At the PBE+D3(BJ) level, Zr₂S₂SeTe (P3m1, #156) shows a density of states within about 0.2 eV of the Fermi level of 0.193 states/eV per atom.

At the GGA-PBE level, Pt2Pd3RuSi3 (Pm) (-2.25% uniaxial strain along [100], other dimensions held) shows a density of states within about 0.2 eV of the Fermi level of 0.397 states/eV per atom.

At the revPBE level, Ru₃Ir (Pmm2, #25) shows a density of states within about 0.2 eV of the Fermi level of 0.858 states/eV per atom.

According to LDA, Bi₂FeAlO₆ (C2/m, #12) has a density of states within about 0.2 eV of the Fermi level of 0.290 states/eV per atom and a spin polarisation near the Fermi level of -59.89 %.

According to GGA-PBEsol, Sr₂MnFeO₆ (P4/mmm, #123) has a density of states within about 0.2 eV of the Fermi level of 0.301 states/eV per atom, a spin polarisation near the Fermi level of 29.99 % and a largest spin moment on one atom of 2.822 μB.

According to GGA-PBE, LaZn (Pm-3m, #221) has a density of states within about 0.2 eV of the Fermi level of 1.070 states/eV per atom and a mean Fermi velocity of 4.002 10⁵ m/s.

According to PW91, MoAg (P-6m2, #187) has a density of states within about 0.2 eV of the Fermi level of 0.772 states/eV per atom and a mean Fermi velocity of 5.808 10⁵ m/s.

According to optB88-vdW, Ni₂AsSb (P-6m2, #187) (remark: doubtful: the cell isn't fully relaxed) has a density of states within about 0.2 eV of the Fermi level of 0.602 states/eV per atom and a mean Fermi velocity of 5.445 10⁵ m/s.

According to LDA (VWN), Sr2N (R-3m) has a density of states within about 0.2 eV of the Fermi level of 0.325 states/eV per atom and a mean Fermi velocity of 4.619 10⁵ m/s.

At the GGA-PBE level, Pt3S2Se4 (Cm) shows a density of states within about 0.2 eV of the Fermi level of 0.172 states/eV per atom.

According to GGA-PBE, IrInAs (F-43m, #216) has a density of states within about 0.2 eV of the Fermi level of 0.511 states/eV per atom and a mean Fermi velocity of 5.960 10⁵ m/s.

At the r²SCAN level, cubic Laves phase CaAl₂ (at 0.5 GPa) shows a density of states within about 0.2 eV of the Fermi level of 0.424 states/eV per atom.

According to LDA+SOC, LaPt₃B (P6/mmm, #191) (+0.8% biaxial strain in the (0001) plane) has a density of states within about 0.2 eV of the Fermi level of 0.465 states/eV per atom.

At the GGA-PBEsol level, a nanosheet of NaC₁₂ (remark: doubtful) shows a density of states within about 0.2 eV of the Fermi level of 0.096 states/eV per atom.

According to r2SCAN+rVV10, Cu₃Sb₂P₄ (P-43m, #215) has a density of states within about 0.2 eV of the Fermi level of 0.513 states/eV per atom.

At the GGA-PBEsol level, V₃Sb₂ (R-3m, #166) shows a density of states within about 0.2 eV of the Fermi level of 0.867 states/eV per atom.

At the GGA-PBEsol level, monoclinic cobalt monogermanide (C2/m, #12) (-1.6% biaxial strain in the (001) plane) shows a density of states within about 0.2 eV of the Fermi level of 0.538 states/eV per atom, an energy relative to the unstrained cell of 7.078 meV/atom and a mean in-plane stress, positive in tension of -5.439 GPa.

At the GGA-PBEsol level, HfWN₂ (P-3m1, #164) shows a density of states within about 0.2 eV of the Fermi level of 0.227 states/eV per atom.

At the GGA-PBE level, AgGa₄ (P-6m2, #187) (on the lattice of AgAl4) shows a density of states within about 0.2 eV of the Fermi level of 0.331 states/eV per atom.

According to GGA-PBEsol, Li₂VSe₂ (Fmm2, #42) has a density of states within about 0.2 eV of the Fermi level of 0.532 states/eV per atom, a spin polarisation near the Fermi level of 90.60 % and a largest spin moment on one atom of 2.406 μB.

At the r²SCAN level, Zn₂PdAl (F-43m, #216) shows a density of states within about 0.2 eV of the Fermi level of 0.188 states/eV per atom and a mean Fermi velocity of 13.52 10⁵ m/s.

At the MS2 level, W₂Ta₂Si₃Ge (Pmm2, #25) shows a density of states within about 0.2 eV of the Fermi level of 0.522 states/eV per atom.

At the r2SCAN+rVV10 level, ZrTiSi₂ (Pmmm, #47) (at 12 GPa) shows a density of states within about 0.2 eV of the Fermi level of 0.430 states/eV per atom and a mean Fermi velocity of 5.738 10⁵ m/s.

At the GGA-PBE level, a nanosheet of HfVSe₄ shows a density of states within about 0.2 eV of the Fermi level of 0.685 states/eV per atom and a largest spin moment on one atom of 0.001 μB.

At the WC level, Ta₂NbSi₆ (C222, #21) shows a density of states within about 0.2 eV of the Fermi level of 0.374 states/eV per atom.

At the r²SCAN level, TiMoRu₂ (P4/mmm, #123) shows a density of states within about 0.2 eV of the Fermi level of 0.683 states/eV per atom and a mean Fermi velocity of 4.721 10⁵ m/s.

According to GGA-PBEsol, Gd2GeSi (Amm2) (+1.6% biaxial strain in the (001) plane) has a density of states within about 0.2 eV of the Fermi level of 0.728 states/eV per atom, a mean Fermi velocity of 3.158 10⁵ m/s, a spin polarisation near the Fermi level of -26.15 %, a largest spin moment on one atom of 6.868 μB, an energy relative to the unstrained cell of 6.358 meV/atom and a mean in-plane stress, positive in tension of 2.970 GPa.

At the GGA-PBEsol level, TaW₂ (Fmmm, #69) (+1% uniaxial strain along [100]) shows a density of states within about 0.2 eV of the Fermi level of 0.446 states/eV per atom, a mean Fermi velocity of 7.815 10⁵ m/s, an energy relative to the unstrained cell of 1.788 meV/atom and a uniaxial stress, positive in tension of 3.522 GPa.

At the GGA-PBEsol level, MoCrGe₂S₂ (P2/m, #10) (remark: not the ground state) shows a density of states within about 0.2 eV of the Fermi level of 0.604 states/eV per atom, a spin polarisation near the Fermi level of 15.05 % and a largest spin moment on one atom of 0.916 μB.

At the rSCAN level, rock-salt titanium carbide (Fm-3m, #225) (at 12 GPa) shows a density of states within about 0.2 eV of the Fermi level of 0.128 states/eV per atom.

At the GGA-PBE level, Hf₂NbTi₂C₅ (R3m, #160) (-0.75% biaxial strain in the (0001) plane) shows a density of states within about 0.2 eV of the Fermi level of 0.233 states/eV per atom, an energy relative to the unstrained cell of 2.301 meV/atom and a mean in-plane stress, positive in tension of -4.262 GPa.

According to GGA-PBEsol, In4Te3 (R-3m) has a density of states within about 0.2 eV of the Fermi level of 0.460 states/eV per atom.